## Ti$_2$Ge (P$\bar{6}$2m)
r²SCAN results
bulk elastic modulus: 141 GPa

## CaLa3Sb4 (Pm-3m)
r2SCAN+rVV10 results
real part of the relative permittivity at 633 nm: 5.7
imaginary part of the dielectric constant at a wavelength of 633 nm: 6.9

## Cs$_4$SnGe$_3$Cl$_{12}$ (Im$\bar{3}$m)
r2SCAN+rVV10 results
m$_e$* (DOS): 0.93 m₀
effective density of states in the conduction band at 300 K: 2.3e+19 cm^-3
energy separation between the two lowest conduction bands: 0.00 eV
hole effective mass m$_h$*: 0.088 m₀
density of states effective mass of holes: 0.081 m₀
N$_v$ at 300 K: 5.8e+17 cm^-3

## CoCuSn$_4$ (P4/mmm)
r²SCAN results
volume scaling exponent of the magnetic moment: 6.63
K: 79.1 GPa

## Ba$_2$SnSb$_2$ (Cmc2$_1$)
r2SCAN+rVV10 results
electron effective mass along the a axis: 0.14 m₀
effective electron mass in the c direction: 0.63 m₀
electron effective mass along the b axis: 1.6 m₀

## Mg$_6$NiCu (Amm2)
r²SCAN results
unscreened intraband plasma energy: 6.18 eV
smallest principal Drude plasma energy ħω_p: 5.64 eV
lowest plasmon excitation energy: 11.93 eV
plasmonic figure of merit −ε′/ε″ at 633 nm: 1.0
fraction of incident sunlight absorbed by an opaque specimen: 22 %
fraction of daylight transmitted by a 10-nm-thick film: 20 %

## Ti$_2$CoAg (P4/mmm)
r²SCAN results
unsigned quadrupole coupling constant (QCC) of Co: 16.2 MHz
highest nuclear quadrupole resonance frequency of cobalt: 3.47 MHz
EFG V$_{zz}$ (Ag): -2.45 ×10²¹ V/m²
asymmetry parameter η of the Ag EFG tensor: 0.00

## Rb$_3$Ga(IO$_3$)$_6$ (P$\bar{1}$)
r²SCAN results
formation enthalpy: -0.8 eV per atom